ZrO2 (P42/nmc), (100) surface, 21.7 Å film
functional: HSE06@PBE
EA: 1.62 eV
observed: ZrO2 (phase not stated): electron affinity = 2.07 eV

SnHf3O8 (Immm), (001) surface, 6.8 Å film
functional: DFT-PBE
EA: 4.52 eV

CsCl-type CsI (Pm-3m), (110) surface, 6.6 Å film
functional: DFT-HSE06
EA: 1.39 eV
observed: CsI (Pm-3m): electron affinity = 0.1 eV

orthorhombic Pb<sub>2</sub>SSe (#31), (100)-oriented surface, 6.4-Å-thick slab
functional: DFT (LDA)
EA: 4.24 eV

Sb4SeTe5 (P2/m), sheet, 1 layer
functional: RPBE+D3
EA: 3.93 eV

rhombohedral BiSbTe<sub>3</sub> (#160), free-standing 2D crystal, 3L
functional: vdW-DF
remark: doubtful
EA: 4.34 eV

orthorhombic ScGaAlN<sub>3</sub> (#44), (010)-oriented surface, 4.4-Å-thick slab
functional: DFT-PBE
EA: 2.58 eV

tetragonal SnGeO<sub>4</sub> (#119), (100)-oriented surface, 5.9-Å-thick slab
functional: DFT-r2SCAN
EA: 4.83 eV

orthorhombic tridymite (SiO<sub>2</sub>) (#20), (110)-oriented surface, 13.1-Å-thick slab
functional: DFT (LDA)
EA: 4.65 eV
observed: SiO2 (amorphous): electron affinity = 0.9 eV (298 K)

Bi3SbS2Te4 (Cm), (010) surface, 8.5 Å film
functional: DFT-PBEsol
EA: 4.22 eV

rhombohedral Sc<sub>2</sub>SeTe<sub>2</sub> (#166), free-standing 2D crystal, number of layers: 1
functional: PBE+D3(BJ)
EA: 4.97 eV

KInS2 (R-3m), (11-20) surface, 5.8 Å film
functional: DFT-r2SCAN
EA: 2.60 eV

wurtzite CdTe, (10-10)-oriented surface, 8.1-Å-thick slab
functional: PBE0@PBE
EA: 3.45 eV
observed: CdTe (F-43m): electron affinity = 4.28 eV (p-type)

GaSb, (10-10) film, about 11 Å thick
functional: DFT-PBE
EA: 4.02 eV

monoclinic Ga<sub>2</sub>SeS (#8), free-standing 2D crystal, 4L
functional: PBE+D3
remark: doubtful
EA: 3.78 eV

cubic CdF<sub>2</sub>, (111)-oriented surface, 6.2-Å-thick slab
functional: WC
EA: 5.00 eV
observed: CdF2 (fluorite, Fm-3m): electron affinity = 4 eV (single crystal, photoemission yield)

trigonal WSSe (#164), free-standing 2D crystal, 2L
functional: r2SCAN+rVV10
remark: doubtful
EA: 3.40 eV

monoclinic HfZrO<sub>4</sub> (#7), (010)-oriented surface, 5.2-Å-thick slab
functional: PBE0@PBE
EA: 2.39 eV

SnGe3S5Se3, sheet
functional: DFT-HSE06
remark: doubtful
EA: 5.33 eV

hexagonal SrCuSb (#194), (11-20)-oriented surface, 8.9-Å-thick slab
functional: WC
EA: 2.54 eV

SbI<sub>3</sub>, free-standing 2D crystal
functional: DFT-r2SCAN
EA: 3.92 eV

trigonal HfOTe (#156), (11-20)-oriented surface, 7.1-Å-thick slab
functional: DFT-PBEsol
EA: 4.22 eV

thenardite-type Ag<sub>2</sub>SO<sub>4</sub>, (010)-oriented surface, 8.5-Å-thick slab
functional: HSE06@PBE
EA: 4.51 eV

monoclinic PtP<sub>2</sub>SnSe<sub>6</sub> (#5), free-standing 2D crystal, number of layers: 1
functional: DFT-PBE
EA: 4.16 eV